- In3Se2S (Cm), two-dimensional crystal, 2 monolayers: vdW-DF2 conduction-band effective mass 0.17 m_e
- GeSiO4 (C2): r²SCAN conduction-band effective mass 0.65 m_e
- BaSrHfTiO6 (Pmm2): PBE conduction-band effective mass 0.67 m_e
- K4Na2Al2AsP3 (Cm): PBE conduction-band effective mass 0.19 m_e
- NaLiNb2O6 (R3): PBEsol (remark: doubtful) conduction-band effective mass 1.17 m_e
- Bi3SbSe3Te3 (Cm), two-dimensional crystal, 2 monolayers: PBE+D3(BJ) conduction-band effective mass 0.10 m_e
- Cs3Rb3Cl3IBr2 (Cmm2): LDA conduction-band effective mass 0.29 m_e
- In2Al2P3As (Amm2): GLLB-SC conduction-band effective mass 0.32 m_e
- Ba2SrCaTi4O12 (I4/mmm): vdW-DF-cx conduction-band effective mass 0.55 m_e
- Ga2ScInO6 (P1): r²SCAN conduction-band effective mass 0.32 m_e
- Sr4Ca4SnGe3 (Pm): vdW-DF-C09 conduction-band effective mass 0.19 m_e
- BiSbSeTe2 (R3m): PBE+D3(BJ) (remark: doubtful: the gap is so narrow that the bands may be inverted) conduction-band effective mass 0.16 m_e
- MgZnCdO3 (Cm): PBE conduction-band effective mass 0.17 m_e
- SnPbGe2Se4 (Pm): LDA (remark: doubtful) conduction-band effective mass 0.20 m_e
- W2MoS4Se2 (Cm), two-dimensional crystal, 2 monolayers: PBE+D3(BJ) (remark: doubtful) conduction-band effective mass 0.51 m_e
- MnTiI6 (R3): rev-vdW-DF2 (remark: doubtful: the gap is so narrow that the bands may be inverted) conduction-band effective mass 0.78 m_e